First-principles data

compound  space group  system  theory  remark  result
TlNdS2  R-3m  hole-type charge carriers  HSE06 hybrid DFT  -  300 K Seebeck coefficient when doped to 1e+18 carriers per cubic centimeter 355 μV K⁻¹; 300 K Seebeck coefficient when doped to 1e+19 carriers per cubic centimeter 170 μV K⁻¹; 300 K Seebeck coefficient when doped to 1e+20 carriers per cubic centimeter 51 μV K⁻¹
HgGeSe  P3m1  electrons  r²SCAN + spin-orbit coupling  The undoped crystal's own electrons and holes change the coefficient by 10 μV/K or more up to 10¹⁹ per cm³ at 300 K, up to 10¹⁹ at 600 K and up to 10²⁰ at 900 K, and the second set's often at heavier doping and lower temperature too. Those values hang on the gap, and on giving electrons and holes the same relaxation time. r2SCAN usually makes a gap too narrow. HSE06 gives these bands a gap of 0.20 eV  300 K Seebeck coefficient when doped to 1e+18 carriers per cubic centimeter -98 μV K⁻¹; 300 K Seebeck coefficient when doped to 1e+19 carriers per cubic centimeter -225 μV K⁻¹; 300 K Seebeck coefficient when doped to 1e+20 carriers per cubic centimeter -91 μV K⁻¹; 300 K Seebeck coefficient when doped to 1e+21 carriers per cubic centimeter -31 μV K⁻¹
monoclinic Y2MoO6  -  hole-type charge carriers  r²SCAN + spin-orbit coupling  -  300 K Seebeck coefficient when doped to 1e+18 carriers per cubic centimeter 658 μV K⁻¹; 300 K Seebeck coefficient when doped to 1e+19 carriers per cubic centimeter 459 μV K⁻¹; 300 K Seebeck coefficient when doped to 1e+20 carriers per cubic centimeter 258 μV K⁻¹; 300 K Seebeck coefficient when doped to 1e+21 carriers per cubic centimeter 41 μV K⁻¹
TiNb2O7  Cm  holes  r²SCAN + spin-orbit coupling  The holes are so heavy that they may hop rather than move in bands, which the calculation assumes  300 K Seebeck coefficient when doped to 1e+18 carriers per cubic centimeter 715 μV K⁻¹; 300 K Seebeck coefficient when doped to 1e+19 carriers per cubic centimeter 516 μV K⁻¹; 300 K Seebeck coefficient when doped to 1e+20 carriers per cubic centimeter 316 μV K⁻¹; 300 K Seebeck coefficient when doped to 1e+21 carriers per cubic centimeter 104 μV K⁻¹
C18H26K2N2O4S4  P-1  holes  HSE06 + spin-orbit coupling  The holes are so heavy that they may hop rather than move in bands, which the calculation assumes  300 K Seebeck coefficient when doped to 1e+18 carriers per cubic centimeter 691 μV K⁻¹; 300 K Seebeck coefficient when doped to 1e+19 carriers per cubic centimeter 492 μV K⁻¹; 300 K Seebeck coefficient when doped to 1e+20 carriers per cubic centimeter 292 μV K⁻¹; 300 K Seebeck coefficient when doped to 1e+21 carriers per cubic centimeter 80 μV K⁻¹
Al(IO3)3  P63  hole-type charge carriers  HSE06 + spin-orbit coupling  The holes are so heavy that they may hop rather than move in bands, which the calculation assumes  300 K Seebeck coefficient when doped to 1e+18 carriers per cubic centimeter 738 μV K⁻¹; 300 K Seebeck coefficient when doped to 1e+19 carriers per cubic centimeter 540 μV K⁻¹; 300 K Seebeck coefficient when doped to 1e+20 carriers per cubic centimeter 341 μV K⁻¹; 300 K Seebeck coefficient when doped to 1e+21 carriers per cubic centimeter 138 μV K⁻¹
Sr2ScTaS6  P21/c  electrons  HSE06 + spin-orbit coupling  -  300 K Seebeck coefficient when doped to 1e+18 carriers per cubic centimeter -534 μV K⁻¹; 300 K Seebeck coefficient when doped to 1e+19 carriers per cubic centimeter -346 μV K⁻¹; 300 K Seebeck coefficient when doped to 1e+20 carriers per cubic centimeter -184 μV K⁻¹; 300 K Seebeck coefficient when doped to 1e+21 carriers per cubic centimeter -48 μV K⁻¹
TiRuRhAl  F-43m  hole-type charge carriers  HSE06 + spin-orbit coupling  -  300 K Seebeck coefficient when doped to 1e+18 carriers per cubic centimeter 410 μV K⁻¹; 300 K Seebeck coefficient when doped to 1e+19 carriers per cubic centimeter 228 μV K⁻¹; 300 K Seebeck coefficient when doped to 1e+20 carriers per cubic centimeter 95 μV K⁻¹; 300 K Seebeck coefficient when doped to 1e+21 carriers per cubic centimeter 25 μV K⁻¹
Rb2(OH)Br  P21/m  hole-type charge carriers  HSE06 + spin-orbit coupling  The holes are so heavy that they may hop rather than move in bands, which the calculation assumes  300 K Seebeck coefficient when doped to 1e+18 carriers per cubic centimeter 709 μV K⁻¹; 300 K Seebeck coefficient when doped to 1e+19 carriers per cubic centimeter 512 μV K⁻¹; 300 K Seebeck coefficient when doped to 1e+20 carriers per cubic centimeter 323 μV K⁻¹; 300 K Seebeck coefficient when doped to 1e+21 carriers per cubic centimeter 173 μV K⁻¹
Al2Te5  I4/m  n-type conduction  r²SCAN + spin-orbit coupling  -  300 K Seebeck coefficient when doped to 1e+18 carriers per cubic centimeter -424 μV K⁻¹; 300 K Seebeck coefficient when doped to 1e+19 carriers per cubic centimeter -240 μV K⁻¹; 300 K Seebeck coefficient when doped to 1e+20 carriers per cubic centimeter -123 μV K⁻¹; 300 K Seebeck coefficient when doped to 1e+21 carriers per cubic centimeter -64 μV K⁻¹
Ag3SbO4  P4122  electrons  HSE06 + spin-orbit coupling  -  300 K Seebeck coefficient when doped to 1e+18 carriers per cubic centimeter -360 μV K⁻¹; 300 K Seebeck coefficient when doped to 1e+19 carriers per cubic centimeter -174 μV K⁻¹; 300 K Seebeck coefficient when doped to 1e+20 carriers per cubic centimeter -50 μV K⁻¹
LaMg2NbN4  Pmn21  electrons  r²SCAN + spin-orbit coupling  -  300 K Seebeck coefficient when doped to 1e+18 carriers per cubic centimeter -454 μV K⁻¹; 300 K Seebeck coefficient when doped to 1e+19 carriers per cubic centimeter -259 μV K⁻¹; 300 K Seebeck coefficient when doped to 1e+20 carriers per cubic centimeter -94 μV K⁻¹; 300 K Seebeck coefficient when doped to 1e+21 carriers per cubic centimeter -50 μV K⁻¹
2-MnP4  P-1  n-type conduction  HSE06 + spin-orbit coupling  -  300 K Seebeck coefficient when doped to 1e+18 carriers per cubic centimeter -504 μV K⁻¹; 300 K Seebeck coefficient when doped to 1e+19 carriers per cubic centimeter -308 μV K⁻¹; 300 K Seebeck coefficient when doped to 1e+20 carriers per cubic centimeter -133 μV K⁻¹; 300 K Seebeck coefficient when doped to 1e+21 carriers per cubic centimeter -85 μV K⁻¹
La5GaSe8  I-4  hole-type charge carriers  HSE06 + spin-orbit coupling  -  300 K Seebeck coefficient when doped to 1e+18 carriers per cubic centimeter 536 μV K⁻¹; 300 K Seebeck coefficient when doped to 1e+19 carriers per cubic centimeter 340 μV K⁻¹; 300 K Seebeck coefficient when doped to 1e+20 carriers per cubic centimeter 163 μV K⁻¹; 300 K Seebeck coefficient when doped to 1e+21 carriers per cubic centimeter 33 μV K⁻¹
KNa2BN2  I4/mmm  holes  HSE06 + spin-orbit coupling  -  300 K Seebeck coefficient when doped to 1e+18 carriers per cubic centimeter 752 μV K⁻¹; 300 K Seebeck coefficient when doped to 1e+19 carriers per cubic centimeter 554 μV K⁻¹; 300 K Seebeck coefficient when doped to 1e+20 carriers per cubic centimeter 356 μV K⁻¹; 300 K Seebeck coefficient when doped to 1e+21 carriers per cubic centimeter 166 μV K⁻¹
YAlGeO5  Pbam  electrons  r²SCAN + spin-orbit coupling  -  300 K Seebeck coefficient when doped to 1e+18 carriers per cubic centimeter -404 μV K⁻¹; 300 K Seebeck coefficient when doped to 1e+19 carriers per cubic centimeter -214 μV K⁻¹; 300 K Seebeck coefficient when doped to 1e+20 carriers per cubic centimeter -70 μV K⁻¹
Ba2BiTaO6  R-3  holes  r²SCAN + spin-orbit coupling  -  300 K Seebeck coefficient when doped to 1e+18 carriers per cubic centimeter 491 μV K⁻¹; 300 K Seebeck coefficient when doped to 1e+19 carriers per cubic centimeter 298 μV K⁻¹; 300 K Seebeck coefficient when doped to 1e+20 carriers per cubic centimeter 130 μV K⁻¹; 300 K Seebeck coefficient when doped to 1e+21 carriers per cubic centimeter 42 μV K⁻¹
SmSF  P4/nmm  hole-type charge carriers  r²SCAN + spin-orbit coupling  -  300 K Seebeck coefficient when doped to 1e+18 carriers per cubic centimeter 499 μV K⁻¹; 300 K Seebeck coefficient when doped to 1e+19 carriers per cubic centimeter 305 μV K⁻¹; 300 K Seebeck coefficient when doped to 1e+20 carriers per cubic centimeter 141 μV K⁻¹; 300 K Seebeck coefficient when doped to 1e+21 carriers per cubic centimeter 60 μV K⁻¹
luzonite-type In0.25Ga0.75As  -  hole-type charge carriers  HSE06 + spin-orbit coupling  -  300 K Seebeck coefficient when doped to 1e+18 carriers per cubic centimeter 440 μV K⁻¹; 300 K Seebeck coefficient when doped to 1e+19 carriers per cubic centimeter 249 μV K⁻¹; 300 K Seebeck coefficient when doped to 1e+20 carriers per cubic centimeter 98 μV K⁻¹; 300 K Seebeck coefficient when doped to 1e+21 carriers per cubic centimeter 35 μV K⁻¹
TmMgGa  P-62m  hole-type charge carriers  r²SCAN + spin-orbit coupling  The undoped crystal's own electrons and holes change the coefficient by 10 μV/K or more up to 10²⁰ per cm³ at 300 K, up to 10²¹ at 600 K and up to 10²¹ at 900 K, and the second set's often at heavier doping and lower temperature too. Those values, of which some even have their sign reversed, hang on the overlap, and on giving electrons and holes the same relaxation time. r2SCAN can close a real gap. In the DFT code and without spin-orbit coupling, HSE06 gives these bands no gap  300 K Seebeck coefficient when doped to 1e+18 carriers per cubic centimeter -18 μV K⁻¹; 300 K Seebeck coefficient when doped to 1e+19 carriers per cubic centimeter -18 μV K⁻¹; 300 K Seebeck coefficient when doped to 1e+20 carriers per cubic centimeter -17 μV K⁻¹; 300 K Seebeck coefficient when doped to 1e+21 carriers per cubic centimeter 20 μV K⁻¹
Ba4InNbO8  Cmmm  n-type conduction  r²SCAN + spin-orbit coupling  -  300 K Seebeck coefficient when doped to 1e+18 carriers per cubic centimeter -538 μV K⁻¹; 300 K Seebeck coefficient when doped to 1e+19 carriers per cubic centimeter -342 μV K⁻¹; 300 K Seebeck coefficient when doped to 1e+20 carriers per cubic centimeter -161 μV K⁻¹; 300 K Seebeck coefficient when doped to 1e+21 carriers per cubic centimeter -70 μV K⁻¹
AsTe  P-3m1  n-type conduction  r²SCAN + spin-orbit coupling  The undoped crystal's own electrons and holes change the coefficient by 10 μV/K or more up to 10²⁰ per cm³ at 300 K, up to 10²⁰ at 600 K and up to 10²⁰ at 900 K, and the second set's often at heavier doping and lower temperature too. Those values hang on the overlap, and on giving electrons and holes the same relaxation time. r2SCAN can close a real gap. HSE06 gives these bands no gap  300 K Seebeck coefficient when doped to 1e+18 carriers per cubic centimeter -41 μV K⁻¹; 300 K Seebeck coefficient when doped to 1e+19 carriers per cubic centimeter -72 μV K⁻¹; 300 K Seebeck coefficient when doped to 1e+20 carriers per cubic centimeter -113 μV K⁻¹; 300 K Seebeck coefficient when doped to 1e+21 carriers per cubic centimeter -45 μV K⁻¹
half-Heusler YNiSb  -  hole-type charge carriers  HSE06 + spin-orbit coupling  -  300 K Seebeck coefficient when doped to 1e+18 carriers per cubic centimeter 397 μV K⁻¹; 300 K Seebeck coefficient when doped to 1e+19 carriers per cubic centimeter 209 μV K⁻¹; 300 K Seebeck coefficient when doped to 1e+20 carriers per cubic centimeter 75 μV K⁻¹; 300 K Seebeck coefficient when doped to 1e+21 carriers per cubic centimeter 25 μV K⁻¹
BiCu2AlSe4  I-42m  hole-type charge carriers  HSE06 + spin-orbit coupling  -  300 K Seebeck coefficient when doped to 1e+18 carriers per cubic centimeter 549 μV K⁻¹; 300 K Seebeck coefficient when doped to 1e+19 carriers per cubic centimeter 353 μV K⁻¹; 300 K Seebeck coefficient when doped to 1e+20 carriers per cubic centimeter 170 μV K⁻¹; 300 K Seebeck coefficient when doped to 1e+21 carriers per cubic centimeter 46 μV K⁻¹
CdAlCl4  P-1  n-type conduction  HSE06 + spin-orbit coupling  -  300 K Seebeck coefficient when doped to 1e+18 carriers per cubic centimeter -456 μV K⁻¹; 300 K Seebeck coefficient when doped to 1e+19 carriers per cubic centimeter -262 μV K⁻¹; 300 K Seebeck coefficient when doped to 1e+20 carriers per cubic centimeter -100 μV K⁻¹; 300 K Seebeck coefficient when doped to 1e+21 carriers per cubic centimeter -21 μV K⁻¹
GaF2  C2/c  electrons  r²SCAN + spin-orbit coupling  -  300 K Seebeck coefficient when doped to 1e+18 carriers per cubic centimeter -422 μV K⁻¹; 300 K Seebeck coefficient when doped to 1e+19 carriers per cubic centimeter -230 μV K⁻¹; 300 K Seebeck coefficient when doped to 1e+20 carriers per cubic centimeter -78 μV K⁻¹
elpasolite Rb2NaYF6  -  n-type conduction  HSE06 + spin-orbit coupling  -  300 K Seebeck coefficient when doped to 1e+18 carriers per cubic centimeter -406 μV K⁻¹; 300 K Seebeck coefficient when doped to 1e+19 carriers per cubic centimeter -215 μV K⁻¹; 300 K Seebeck coefficient when doped to 1e+20 carriers per cubic centimeter -69 μV K⁻¹
SrZrSi3O9  P-6c2  n-type conduction  r²SCAN + spin-orbit coupling  -  300 K Seebeck coefficient when doped to 1e+18 carriers per cubic centimeter -466 μV K⁻¹; 300 K Seebeck coefficient when doped to 1e+19 carriers per cubic centimeter -272 μV K⁻¹; 300 K Seebeck coefficient when doped to 1e+20 carriers per cubic centimeter -116 μV K⁻¹; 300 K Seebeck coefficient when doped to 1e+21 carriers per cubic centimeter -94 μV K⁻¹
CaMg(AsO4)F  C2/c  hole-type charge carriers  HSE06 + spin-orbit coupling  The holes are so heavy that they may hop rather than move in bands, which the calculation assumes  300 K Seebeck coefficient when doped to 1e+18 carriers per cubic centimeter 722 μV K⁻¹; 300 K Seebeck coefficient when doped to 1e+19 carriers per cubic centimeter 525 μV K⁻¹; 300 K Seebeck coefficient when doped to 1e+20 carriers per cubic centimeter 332 μV K⁻¹; 300 K Seebeck coefficient when doped to 1e+21 carriers per cubic centimeter 175 μV K⁻¹
HgZn2Te3  Cc  n-type conduction  r²SCAN + spin-orbit coupling  -  300 K Seebeck coefficient when doped to 1e+18 carriers per cubic centimeter -169 μV K⁻¹; 300 K Seebeck coefficient when doped to 1e+19 carriers per cubic centimeter -54 μV K⁻¹
Ag2HgSnSeS3  Cm  n-type conduction  HSE06 + spin-orbit coupling  -  300 K Seebeck coefficient when doped to 1e+18 carriers per cubic centimeter -228 μV K⁻¹; 300 K Seebeck coefficient when doped to 1e+19 carriers per cubic centimeter -81 μV K⁻¹; 300 K Seebeck coefficient when doped to 1e+20 carriers per cubic centimeter -24 μV K⁻¹
Sr5Bi3F  I4/mcm  hole-type charge carriers  HSE06 + spin-orbit coupling  -  300 K Seebeck coefficient when doped to 1e+18 carriers per cubic centimeter 125 μV K⁻¹; 300 K Seebeck coefficient when doped to 1e+19 carriers per cubic centimeter 114 μV K⁻¹; 300 K Seebeck coefficient when doped to 1e+20 carriers per cubic centimeter 45 μV K⁻¹